Simulation summary

r2SCAN run on LaRh3Sb in Cmcm finished: states at the Fermi level per eV per atom of its element (La 5d) = 0.35, states at the Fermi level per eV per atom of its element (La 4f) = 0.070, states at the Fermi level per eV per atom of its element (Rh 4d) = 0.62, states at the Fermi level per eV per atom of its element (Sb 5s) = 0.053, states at the Fermi level per eV per atom of its element (Sb 5p) = 0.26
r2SCAN run on LaYNi2Ge2 in P-3m1 finished: states at the Fermi level per eV per atom of its element (La 5d) = 0.72, states at the Fermi level per eV per atom of its element (La 4f) = 0.10, states at the Fermi level per eV per atom of its element (Y 4d) = 0.55, states at the Fermi level per eV per atom of its element (Ni 3d) = 0.97, states at the Fermi level per eV per atom of its element (Ge 4s) = 0.018, states at the Fermi level per eV per atom of its element (Ge 4p) = 0.85
r2SCAN run on LaAg in Pnma finished: states at the Fermi level per eV per atom of its element (La 5d) = 0.89, states at the Fermi level per eV per atom of its element (La 4f) = 0.094, states at the Fermi level per eV per atom of its element (Ag 4d) = 0.035
r2SCAN run on MnPdAs6 in C2/m finished: states at the Fermi level per eV per atom of its element (Mn 3d) = 0.99, states at the Fermi level per eV per atom of its element (Pd 4d) = 0.28, states at the Fermi level per eV per atom of its element (As 4s) = 0.053, states at the Fermi level per eV per atom of its element (As 4p) = 0.25
r2SCAN run on Ta2NbSi6 in C222 finished: states at the Fermi level per eV per atom of its element (Ta 5d) = 0.66, states at the Fermi level per eV per atom of its element (Nb 4d) = 0.70, states at the Fermi level per eV per atom of its element (Si 3p) = 0.11
r2SCAN run on Ag4Au3Zn in Immm finished: states at the Fermi level per eV per atom of its element (Ag 4d) = 0.042, states at the Fermi level per eV per atom of its element (Au 5d) = 0.074, states at the Fermi level per eV per atom of its element (Zn 3d) = 0.004
r2SCAN+rVV10 run on AgIrBr6 in C2/m finished: states at the Fermi level per eV per atom of its element (Ag 4d) = 0.18, states at the Fermi level per eV per atom of its element (Ir 5d) = 1.47, states at the Fermi level per eV per atom of its element (Br 4p) = 0.39
r2SCAN run on Zr6MoZn5 in Cmmm finished: states at the Fermi level per eV per atom of its element (Zr 4d) = 0.93, states at the Fermi level per eV per atom of its element (Mo 4d) = 0.33, states at the Fermi level per eV per atom of its element (Zn 3d) = 0.014